ScTaO4 in Pnc2, Ta on Sc's site; r2SCAN with HSE06 band edges (remark: further charges may be stable); transition level above valence band (+2/+1): 4.31 eV; transition level below conduction band (+2/+1): 0.93 eV; transition level above valence band (-1/-2): 4.91 eV; transition level below conduction band (-1/-2): 0.33 eV